Formula & Symmetry & System & Theory & Remark & Result \\
\hline
reaction Pt(CH3)3(Cp)* → Pt(CH3)3* + (Cp)* on Si-terminated PtSi(011) (axes b < a < c) precovered with 17.7 Pt per nm² & - & 1.58 nm² of surface per periodic cell & RPBE//rev-vdW-DF2 & the barrier may be far too high, as the path may not begin at the reactant's lowest pose; the surface itself rearranges & apparent activation energy relative to the gas-phase reactant 0.63 eV \\
reaction Al(CH₃)₃F* + RuF₄* → Al(CH₃)₂F* + Ru(CH₃)F₄* on the Al/Ru-terminated RuAl(110) surface & - & - & rev-vdW-DF2 & the path may not begin at the reactant's pose; further bonds break past the saddle & breaking Al-C bond distance at the TS 2.22 angstrom; d$_{TS}$(C-Ru), forming bond 2.41 angstrom; imaginary frequency of the transition state (magnitude, rigid slab) 362 cm^-1; total net Bader charge of the adsorbed species in the TS geometry -2.56 e; zero-point vibrational energy correction to the forward reaction barrier 0.02 eV \\
am-Ga$_{2}$O$_{3}$ & - & Ga atom (bonded to 4 O at 1.87 to 1.93 Å), defect-free quenched configuration #6 & LAK on r²SCAN geometries & such values missed their lab check; a learned potential made the glass & NQCC C_Q for Ga-71 -21.9 MHz \\
B-doped silica glass with B/Si = 4/15 (simulated as Si$_{30}$B$_{8}$O$_{72}$) & - & one H2O molecule, saddle point at a single cell's diffusion bottleneck, whose center is 2.09 Å from the closest atom of the guest-free glass, closest contact d(H–O) = 1.78 Å & r²SCAN+rVV10 & the glass is a bond-switching model; what the saddle joins is unconfirmed; the barrier is only a lower bound for its path; a lower path may be missing & net Bader charge on the molecule 0.01 e; max. bond length (molecule) 0.982 angstrom; max. atomic displ. (host atoms) 0.82 angstrom; host strain energy 1.52 eV \\
gallium arsenide & - & magnesium atom occupying a gallium lattice site paired with the hydrogen interstitial, ground-state configuration in each charge state & hybrid DFT (HSE06) & the pair may not be bound & trace of the relaxation volume tensor for q = -2, E$_{F}$ at the VBM 10.5 Å³; ΔV$_{rel}$ (q = -2, E$_{F}$ = E$_{C}$) -27.3 Å³; lowest (most negative or least positive) strain derivative of the formation energy among defect orientations, (001) biaxial tension, charge state -2, Fermi level at the valence band maximum -60 meV/%; max. slope of formation energy vs. (001) biaxial tensile strain across orientational variants of the defect, q = -2, E$_{F}$ = VBM -43 meV/%; rate of change of the formation energy with uniaxial-stress tensile strain along [110], q = -2, Fermi energy at the valence band edge, lowest value over orientations -39 meV/%; formation energy change per unit tensile strain under [110] uniaxial stress, highest value over orientations, q = -2, E$_{F}$ at the valence band maximum -4 meV/% \\
zircon-type ZrSiO$_{4}$ & - & aluminum atom occupying a silicon lattice site paired with a phosphorus atom occupying a silicon lattice site, ground-state configuration in each charge state & DFT (r2SCAN) & not checked against measurements & relaxation volume of the defect with charge 0 2.9 Å³; dE_f/dε for biaxial strain in the (001) plane, tension positive, q = 0 -29 meV/%; formation energy change per unit tensile strain under [100] uniaxial stress, defect charge 0 -14 meV/% \\
the aqueous cleavage of the Ge-H bond of GeH3-H by acid hydrolysis with H3O⁺ & - & 3 further explicit waters, etchant at 1 mol/L, direct path with no adduct & r²SCAN-D4/SMD//B3LYP-D4 & this method missed its lab check & complexation free energy at 25 °C (reactant complex minus separated reactants) 31.8 kJ mol⁻¹; relative Gibbs free energy of the TS for Ge–O formation, Ge–H cleavage and 2 H transfers at 25 °C (separated reactants = 0) 131.6 kJ mol⁻¹; ΔG of the product complex vs. separated reactants (25 °C) 23.7 kJ mol⁻¹ \\
gallium nitride & - & phosphorus atom occupying a nitrogen lattice site paired with a nitrogen vacancy, spin state with total moment 1 μB for defect charge +2 and 0 μB for defect charge +1 & DFT (r2SCAN) & one charge is never the lowest (negative U); one charge would lose its carrier to a band; such energies were too low in their lab check & vertical emission energy for radiative electron capture at charge state +2 1.74 eV; vertical photoionization energy for hole emission from charge state +2 0.63 eV \\
wurtzite Al0.75Sc0.25N with Hf on 2.08% of the cation sites and C on 2.08% of the anion sites & - & stress-free, one quasi-random Al35Sc12HfCN47 cell, uniform polarization reversal through the layered hexagonal structure & r²SCAN+rVV10 & - & cell volume per cation at the saddle point 21.62 Å³; c/a ratio in the transition-state geometry 1.292; theoretical E$_{g}$ (at the transition state) 2.11 eV \\
Ga vacancy near the interface of coherently strained Al$_{0.25}$Ga$_{0.75}$N on GaN(0001) & - & 4.2 Å into the Al0.25Ga0.75N from interface 1, the Ga face, (0001), of GaN against Al0.25Ga0.75N & hybrid DFT (HSE06) & one site in one model; a metastable level; a broken-symmetry spin state; this method missed its lab check & thermodynamic charge transition level ε(+1/0) referenced to the GaN valence band maximum 0.69 eV \\
transition state of the gas-phase ligand exchange Sc(Me-amd)Cp2 + Si2H6 → ScHCp2 + CH3NC(CH3)N(CH3)SiH2SiH3 & - & singlet path, step 2 of 2; Me-amd: N,N'-dimethylacetamidinate & ωB97X-D3(BJ) & - & silicon–nitrogen distance for the bond that the reaction forms 1.95 angstrom; MBO of the Si–N bond that forms in the reaction 0.64 \\
amorphous InZnO_x (In/Zn = 1/3) & - & O atom (bonded to 1 In and 3 Zn; 3.92 Å from the defect) at interstitial H (charge +1; as a hydroxyl; nearest metals Zn at 2.3 Å, Zn at 2.5 Å, Zn at 2.5 Å, Zn at 2.5 Å and In at 2.6 Å) & DFT (r2SCAN) & such values missed their lab check; a learned potential made the glass & ¹⁷O NMR quadrupolar coupling parameter C_Q -2.73 MHz; asymmetry η$_{Q}$ of the quadrupole coupling tensor 0.47 \\
amorphous GaZnO_x (Ga/Zn = 1/5) & - & Ga atom (bonded to 4 O at 1.82 to 1.88 Å), defect-free quenched configuration #4 & r²SCAN with semicore states & such values missed their lab check; a learned potential made the glass & NQCC C_Q for Ga-71 10.3 MHz \\
an O vacancy near the interface of SiO2 on the polar faces of 4H-SiC & - & 5.2 Å into the amorphous SiO2 from interface 1, the Si face, (0001), of 4H-SiC against SiO2, total charge 0, reaction: Si-Si + a free H atom → Si• + H-Si, or a bridge of H & hybrid DFT (HSE06) & one path at one site in one model; not checked against measurements & energy difference between final and initial states, E$_{f}$ − E$_{i}$ -1.94 eV \\
Ni2Al3 & P-3m1 & Ca migration by the vacancy mechanism, on Al's site, paired with a vacancy of Al, rich limits set by the pure elements or spontaneous vacancies, ignoring other compounds & RPBE on r²SCAN geometries & the same calculation in r2SCAN missed its lab check; diffusion in real samples may be far faster & activation energy of diffusion with equilibrium vacancies, Ni-rich 2.29 eV; activation energy of diffusion with equilibrium vacancies, Al-rich 3.28 eV \\
isolated Mg(ads) at step B (triangular microfacet) of Au(111) & - & - & transition-state theory on PBEsol with r²SCAN+rVV10's prefactor & the same calculation in r2SCAN+rVV10 missed its lab check on barriers; only a scale, as the barrier is under 3 kT & hop frequency per pathway on the terrace at 100 °C 1.2e+11 s⁻¹; hop frequency per pathway on the terrace at 250 °C 2.7e+11 s⁻¹; hop frequency per pathway on the terrace at 400 °C 4.3e+11 s⁻¹ \\